Computed values

At the MACE-MPA-0 (machine-learned potential) level, In2ZrN2S2 (#187) (remark: without LO-TO splitting) shows a highest optical phonon frequency at Γ of 569 cm-1.